Calculated properties

Q: What does SevenNet-l3i5 (machine-learned potential) give for Cu$_3$Pt$_2$Ni (P3m1, no. 156)?
A: The shear modulus (Hill average) is 65.61 GPa, the Young's modulus (Hill average) is 178.6 GPa, the elastic constant C11 is 348.8 GPa, the elastic constant C12 is 210.9 GPa, the elastic constant C13 is 138.9 GPa and the elastic constant C33 is 287.4 GPa.

Q: What does rVV10 give for C$_{14}$H$_{14}$N$_4$S$_4$ (P$\bar{1}$, no. 2)?
A: The shear modulus (Hill average) is 6.32 GPa, the Young's modulus (Hill average) is 17.02 GPa and the Poisson's ratio (Hill average) is 0.347.

Task: estimate the PET-OMat-S (machine-learned potential) result for ScPtCuGa (F-43m).
Answer: shear modulus (Hill average) 9.53 GPa, Young's modulus (Hill average) 27.90 GPa, elastic constant C11 130.3 GPa, elastic constant C12 125.3 GPa, elastic constant C44 21.42 GPa and Poisson's ratio (Hill average) 0.463

Task: estimate the SevenNet-0 (machine-learned potential) result for VGaF$_3$ (Pm$\bar{3}$m, no. 221) (remark: doubtful: the cell is unstable against strain in DFT).
Answer: shear modulus (Hill average) 13.28 GPa, Young's modulus (Hill average) 37.63 GPa, Poisson's ratio (Hill average) 0.416, longitudinal speed of sound in a polycrystal 4.838 km/s, transverse speed of sound in a polycrystal 1.833 km/s and elastic Debye temperature 251.5 K

Q: What does r²SCAN give for Ta$_2$Pt$_2$AlIn (P$\bar{4}$m2, no. 115)?
A: The shear modulus (Hill average) is 81.20 GPa, the Young's modulus (Hill average) is 212.1 GPa, the elastic constant C11 is 299.4 GPa, the elastic constant C12 is 108.5 GPa and the elastic constant C13 is 139.6 GPa.

Q: What does MACE-MPA-0 (machine-learned potential) give for Au$_3$Sn (Pmmn, no. 59)?
A: The shear modulus (Hill average) is 7.47 GPa, the Young's modulus (Hill average) is 21.82 GPa, the Poisson's ratio (Hill average) is 0.461, the longitudinal speed of sound in a polycrystal is 2.628 km/s, the transverse speed of sound in a polycrystal is 0.707 km/s and the elastic Debye temperature is 88.90 K.

Task: estimate the MACE-MPA-0 (machine-learned potential) result for MgMn$_3$SeTe$_3$ (Amm2, no. 38) (remark: not the ground state).
Answer: shear modulus (Hill average) 11.67 GPa, Young's modulus (Hill average) 31.76 GPa, Poisson's ratio (Hill average) 0.361, longitudinal speed of sound in a polycrystal 3.546 km/s, transverse speed of sound in a polycrystal 1.652 km/s and elastic Debye temperature 175.2 K

Task: estimate the SevenNet-l3i5 (machine-learned potential) result for Sc$_3$SnO$_2$ (P6$_3$/mmc, no. 194) (fixed Sc$_3$SnN$_2$ cell).
Answer: shear modulus (Hill average) 60.81 GPa, Young's modulus (Hill average) 157.5 GPa, elastic constant C11 191.3 GPa, elastic constant C12 91.50 GPa, elastic constant C13 90.32 GPa and elastic constant C33 229.5 GPa

Q: What does r²SCAN give for CsGeSbBr$_6$ (P312, no. 149)?
A: The shear modulus (Hill average) is 3.73 GPa, the Young's modulus (Hill average) is 10.15 GPa, the elastic constant C11 is 20.74 GPa, the elastic constant C12 is 12.55 GPa and the elastic constant C13 is 9.26 GPa.

Q: What does MACE-MPA-0 (machine-learned potential) give for Ca$_2$Ni$_3$CuGaSi (P3m1, no. 156)?
A: The shear modulus (Hill average) is 37.05 GPa, the Young's modulus (Hill average) is 94.05 GPa, the elastic constant C11 is 168.6 GPa, the elastic constant C12 is 66.62 GPa, the elastic constant C13 is 23.44 GPa and the elastic constant C33 is 91.58 GPa.

Q: What does PET-MAD-S 1.6 (machine-learned potential) give for Hf4B2GeZn (P-6m2)?
A: The shear modulus (Hill average) is 55.84 GPa, the Young's modulus (Hill average) is 143.0 GPa, the elastic constant C11 is 182.0 GPa, the elastic constant C12 is 69.17 GPa, the elastic constant C13 is 75.92 GPa and the elastic constant C33 is 171.8 GPa.

Task: estimate the PET-MAD-S 1.6 (machine-learned potential) result for LaCdPb (P6$_3$mc, no. 186).
Answer: shear modulus (Hill average) 26.37 GPa, Young's modulus (Hill average) 68.18 GPa, elastic constant C11 96.71 GPa, elastic constant C12 43.49 GPa, elastic constant C13 41.43 GPa and elastic constant C33 61.89 GPa